{"compound": "N vacancy close to the Si₃N₄/Al₀.₂₅Ga₀.₇₅N interface for the two polar orientations of Al₀.₂₅Ga₀.₇₅N", "system": "Al₀.₂₅Ga₀.₇₅N(0001̄)/a-Si₃N₄, N face, interface 2, 4.0 Å into a-Si₃N₄, site coordinated by 3 Si", "method": "DFT (r2SCAN)", "remark": "one site in one model; a metastable level in HSE06; not converged with the cell's size; the same calculation in HSE06 missed its lab check", "Fermi level position above the Al₀.₂₅Ga₀.₇₅N VBM where the stable charge state changes between +3 and +2 [eV]": 1.86}
{"compound": "Al₂O₃/Al₀.₂₅Ga₀.₇₅N(0001) interface with a nearby oxygen vacancy", "system": "a-Al₂O₃/Al₀.₂₅Ga₀.₇₅N(0001) (Ga face) interface 1, site in the a-Al₂O₃ 1.1 Å from the interface, 2 Al + 1 Ga neighbours", "method": "HISS", "remark": "one site in one model; a metastable level in HSE06; a lower structure may be missing; the same calculation in HSE06 missed its lab check", "Fermi level position above the Al₀.₂₅Ga₀.₇₅N VBM where the stable charge state changes between +2 and +1 [eV]": 3.14}